DFT results

Within DFT-PBEsol, Zn2PN3 (Cmc21) is found to have a formation energy per atom of -0.48 eV per atom. Within PET-MAD-S 1.6 (machine-learned potential), CaTiH6 (R-3m) is found to have a formation energy per atom of -0.04 eV per atom. CuZnS2O8 (C2/m) was studied in hybrid DFT (HSE06), where its formation energy per atom equals -1.35 eV per atom. Within PET-OMat-S (machine-learned potential), Y2Mn3CoGa4 (P-4m2) (remark: not the ground state) is found to have a formation energy per atom of -0.33 eV per atom. ordered Cd0.5Hg0.5Se (P3m1) was studied in SCAN (remark: doubtful: it includes the strain energy of another functional's geometry), where its formation energy per atom equals -0.45 eV per atom. Sr4Al5Zn (Amm2) was studied in DFT (r2SCAN), where its formation energy per atom equals -0.24 eV per atom. HgIn2S4 (I-4) was studied in WC (remark: doubtful: it includes the strain energy of another functional's geometry), where its formation energy per atom equals -0.46 eV per atom. Within DFT-PBEsol, In2Al5As6Bi (R3m) is found to have a formation energy per atom of -0.26 eV per atom. Within DFT-PBEsol, Ba2CoAuN (P4/mmm) is found to have a formation energy per atom of -0.59 eV per atom. Within vdW-DF, WTiTe4 (Cmm2) (remark: doubtful: it includes the strain energy of another functional's geometry) is found to have a formation energy per atom of -0.17 eV per atom. Within hybrid DFT (HSE06), La3Cu2Ga2 (C2/m) is found to have a formation energy per atom of -0.45 eV per atom. Within DFT (LDA), Sc7Ge2Te2 (Imm2) (remark: doubtful: it includes the strain energy of another functional's geometry) is found to have a formation energy per atom of -0.89 eV per atom. Within SOGGA, Co2NiIr2Al5 (P-1) (remark: doubtful: it includes the strain energy of another functional's geometry) is found to have a formation energy per atom of -0.73 eV per atom. Within hybrid DFT (HSE06), AgLi2PSe4 (I-42m) is found to have a formation energy per atom of -0.66 eV per atom. Within DFT-PBEsol, BaZnSb2 (P4/nmm) is found to have a formation energy per atom of -0.63 eV per atom. Ac2HfN2O2 (I4/mmm) was studied in SevenNet-0 (machine-learned potential), where its formation energy per atom equals -2.40 eV per atom. Within DFT-PBEsol, scandium tantalate (P1) is found to have a formation energy per atom of -3.25 eV per atom. Cr2TaWN4 (P3) was studied in PET-OMat-S (machine-learned potential), where its formation energy per atom equals -0.51 eV per atom. PbSn2ZnS4 (P2/m) was studied in DFT-PBEsol, where its formation energy per atom equals -0.42 eV per atom. Within SevenNet-l3i5 (machine-learned potential), Sn3Pt2Te10 (P-3m1) (remark: doubtful: it includes the strain energy of another functional's geometry) is found to have a formation energy per atom of -0.22 eV per atom. TaRh2Al (P4/mmm) was studied in BEEF-vdW, where its formation energy per atom equals -0.80 eV per atom. Pt4B (R-3m) was studied in PET-OMAD-S (machine-learned potential), where its formation energy per atom equals -0.14 eV per atom. Within hybrid DFT (HSE06), Cu8InSn2 (C2/m) is found to have a formation energy per atom of 0.01 eV per atom. Sb2Te3 (Fmm2) was studied in rev-vdW-DF2, where its formation energy per atom equals -0.10 eV per atom. In the lab, Sb2Te3 (R-3m) shows a formation enthalpy of -13.9 kcal/mol (298 K, EMF).